Computed values

With DD-PBE0, we obtain for low-density amorphous InGaZnO4 (5.53 g/cm³) containing one interstitial O2 molecule (at a site beside a void where it rests at charge 0 as a triplet O2 molecule, with O bonded to no metal, and O bonded to no metal) (remark: a learned potential made the glass; not checked against measurements, and a related check on crystals missed; one site in one model) a (0/2-) thermodynamic transition level below the conduction band edge of 0.58 eV, a (0/-) thermodynamic transition level below the conduction band edge of 0.32 eV and a (-/2-) thermodynamic transition level below the conduction band edge of 0.83 eV.

With HSE06 (relaxed in HSE06), we obtain for nitrogen substituting for oxygen in amorphous Ga2O3 (at an O site originally bonded to Ga at 1.90 Å, Ga at 1.90 Å, Ga at 1.98 Å) (remark: a learned potential made the glass; not checked against measurements, and a related check on crystals missed; the RPA puts such levels lower in energy; one site in one model) a (+/-) thermodynamic transition level below the conduction band edge of 1.98 eV.

With r2SCAN+rVV10 with spin–orbit coupling, we obtain for C on B's site in free-standing monolayer h-BN (remark: the electrons may not be bound; the conduction band edge is a weakly bound state; such values missed their lab check) a (0/-) thermodynamic transition level below the conduction band edge of -0.05 eV.